formula, space group, case, functional, remark, result
LiYPt2Ge2, P-3m1, -, r²SCAN, -, EFG Vzz (Pt) 18.9 ×10²¹ V/m²; electric field gradient asymmetry η at the platinum nucleus 0.00
HfTaFe, I4mm, -, r2SCAN with spin–orbit coupling, -, Hf orbital magnetic moment (spin quantization axis along c) -0.021 μB; Hf orbital moment for magnetization along [110] -0.024 μB; Ta orbital moment for magnetization along [110] -0.024 μB
Ru2MnGa, P4/mmm, -, r2SCAN with spin–orbit coupling, -, Ru orbital magnetic moment (spin quantization axis along c) 0.030 μB; Mn orbital magnetic moment (spin quantization axis along c) 0.033 μB; Mn orbital moment for magnetization along the a axis 0.024 μB
V2Co2Zn, P4/mbm, -, r2SCAN with spin–orbit coupling, -, Co orbital magnetic moment (spin quantization axis along c) 0.030 μB; Co orbital moment for magnetization along the a axis 0.029 μB
Ca5Al6O14, Cmc21, -, r²SCAN, -, powder d_eff 0.08 pm/V; maximum second-order NLO coefficient d for co-polarized fundamental and SH waves 0.13 pm/V; Miller's rule coefficient Δ 0.011 pm/V
Ba2Au3Sn6, P-62m, -, r²SCAN, -, absolute value of the nuclear quadrupole coupling constant of gold 61.6 MHz; Au NQR frequency ν_NQR (highest line) 30.9 MHz
Nb2SiTe4, P21/c, hydrogen interstitial, HSE06, -, E(+1/0) - E_VBM 0.14 eV; donor ionization energy (+1/0) 0.23 eV
CrPaOsO6, P-31c, -, r2SCAN+U, -, EFG Vzz (Os) 29.4 ×10²¹ V/m²; electric field gradient asymmetry η at the osmium nucleus 0.66
Hf3MnAl3Ge2, P-62m, -, r2SCAN with spin–orbit coupling, -, MAE/V 0.30 MJ/m³; magnetocrystalline anisotropy energy 0.28 meV per magnetic atom
Zr2Rh3Au, P-3m1, -, r²SCAN, -, EFG Vzz (Au) -6.10 ×10²¹ V/m²; electric field gradient asymmetry η at the gold nucleus 0.00; absolute value of the nuclear quadrupole coupling constant of gold 80.7 MHz; Au NQR frequency ν_NQR (highest line) 40.4 MHz
X1 phase Y2SiO5, -, silicon self-interstitial, r2SCAN with HSE06 band edges, further charges may be stable, E_CBM - E(−3/−4) 0.24 eV
ScRhIrSi2, I-4m2, 193Ir Mössbauer spectrum, r²SCAN, -, quadrupole splitting ΔEQ of Ir 0.46 mm/s; EFG Vzz (Ir) 2.96 ×10²¹ V/m²; electric field gradient asymmetry η at the iridium nucleus 0.00
MgFe2RuC, P4/mmm, -, r2SCAN with spin–orbit coupling, -, Fe orbital moment for magnetization along [1 −1 0] 0.050 μB
BiClTe/In2Se3-tet van der Waals heterostructure, -, -, r2SCAN+rVV10 with HSE06 band edges, -, conduction band offset Ec(top layer) − Ec(bottom layer) -0.567 eV
Cu3Si, Pmmn, -, r²SCAN, -, hyperbolic bandwidth 0.00 eV
Ba4AuBiI2, P2/m, -, r2SCAN+rVV10, -, magnetic moment per atom 0.00 Bohr magnetons per atom
MgNbIr2, P4/mmm, 193Ir Mössbauer spectrum, r²SCAN, -, quadrupole splitting ΔEQ of Ir 1.87 mm/s; EFG Vzz (Ir) 12.1 ×10²¹ V/m²; electric field gradient asymmetry η at the iridium nucleus 0.00
Cu2MgSiSe3S, Cm, -, r²SCAN, -, rms vibrational amplitude of copper along a single axis at T = 298 K 0.131 angstrom; rms vibrational amplitude of magnesium along a single axis at T = 298 K 0.121 angstrom; rms vibrational amplitude of silicon along a single axis at T = 298 K 0.089 angstrom; rms vibrational amplitude of selenium along a single axis at T = 298 K 0.099 angstrom; rms vibrational amplitude of sulfur along a single axis at T = 298 K 0.098 angstrom
"γ-AgI (100)/chalcopyrite ZnSnSb2 (100) interface, coincidence cell 3", -, -, HSE06, not checked against measurements, valence band offset Ev(film) − Ev(substrate) -0.66 eV; conduction band offset Ec(film) − Ec(substrate) 1.25 eV
FeAlO3, Pnma, -, r2SCAN with spin–orbit coupling, -, MAE/V 0.073 MJ/m³; magnetocrystalline anisotropy energy 0.020 meV per magnetic atom
SrAl2S4, Fddd, mobile electrons, r2SCAN with spin–orbit coupling, -, maximum S²σ/τ at room temperature 7.8 ×10¹⁰ W/(m K² s); maximum S²σ/τ at 600 K 19 ×10¹⁰ W/(m K² s)
AgAuGa2Te4, I-4, Mössbauer hyperfine parameters of 197Au, r2SCAN+rVV10, -, quadrupole splitting ΔEQ of Au 0.44 mm/s; EFG Vzz (Au) 4.16 ×10²¹ V/m²; electric field gradient asymmetry η at the gold nucleus 0.00
γ-Bi2MoO6 (110)/tetragonal MgH2 (100) interface, -, -, r2SCAN+rVV10 with HSE06 band edges, -, valence band offset Ev(film) − Ev(substrate) -0.66 eV; conduction band offset Ec(film) − Ec(substrate) -2.48 eV
Sc2HfCuAu2Zn3, Amm2, Mössbauer hyperfine parameters of 197Au, r²SCAN, -, quadrupole splitting ΔEQ of Au 2.71 mm/s; EFG Vzz (Au) 24.6 ×10²¹ V/m²; electric field gradient asymmetry η at the gold nucleus 0.49